Computed values

## Ag$_7$Li [No. 225], +3% [001]/[110] shear strain
MACE-MPA-0 (machine-learned potential) results
strain energy: 1.999 meV atom⁻¹
shearing stress: 1.204 GPa

## cubic cadmium(II) sulfide [No. 216], at 2 gigapascals
GW (G0W0@PBE) results
theoretical min. direct gap: 2.230 eV
experiment: CdS (zincblende, F-43m) at ambient pressure: band gap 2.4 eV (300 K, direct)

## Sn$_2$GeSiSe$_8$ [No. 47]
r2SCAN results
volume: 25.4 Å³/atom

## In$_2$Sc$_5$N$_7$ [No. 12], -2.25% equibiaxial strain in (001)
r2SCAN results
volume: 11.4 Å³/atom

## ScYSi$_2$O$_7$ [No. 5], +3.6% equibiaxial strain in (001)
r2SCAN results
ε$_s$: 11.0

## Zr$_2$VN$_3$ [No. 139]
PBE results
volume: 11.3 Å³/atom

## PbCdS$_2$ [No. 123], at 4 gigapascals
LDA results
remark: without LO-TO splitting
highest phonon wavenumber at q = 0 (without LO–TO splitting): 243 cm^-1

## Ge2SiC [P3m1], at 4 GPa
LDA results
volume: 16.6 Å³/atom

## HgPdMgLi [No. 216]
PBEsol results
heat of formation: -0.47 eV/atom

## L12 Co$_3$Ti
PBEsol results
electronic density of states near the Fermi level (within about 0.2 eV): 1.324 states/eV per atom
avg. Fermi velocity v$_F$: 2.307 10⁵ m/s
spin polarization P close to the Fermi level: -42.26 %
highest spin moment of any atom: 0.915 Bohr magnetons
polarization-averaged intraband plasma energy: 5.032 eV
ρ$_{0λ}$ averaged over transport directions: 6.569 10⁻¹⁶ Ω m²

## GaNi$_2$ [No. 194]
PBEsol results
remark: doubtful
electronic density of states near the Fermi level (within about 0.2 eV): 0.481 states/eV per atom

## SnGe [C2/m], +4.5% biaxial strain in the (010) plane
PBEsol results
cell parameter a: 6.405 angstrom
lattice parameter b: 5.148 angstrom
c: 6.282 angstrom
mass per unit volume: 6.988 g cm⁻³
avg. NN distance r$_{NN}$: 2.738 angstrom
shortest bond length from Sn to its first coordination sphere: 2.835 angstrom